First-principles data

* alpha-cristobalite SiO2 (101) surface bearing 4.9 F per square nanometre, ligand transfer F* + HBr → Br* + HF, which hands Br to a top Si atom (originally bonded to 3 O and 1 F), 1.63 nm² cell: transition-state theory on RPBE//r²SCAN+rVV10 (remark: r2SCAN+rVV10 missed its lab check on barriers) lg(r/s⁻¹) per free surface site at 150 °C, starting from the gas at a pressure of 1 Torr -20.2, lg(r/s⁻¹) per free surface site at 250 °C, starting from the gas at a pressure of 1 Torr -15.9, lg(r/s⁻¹) per free surface site at 350 °C, starting from the gas at a pressure of 1 Torr -12.9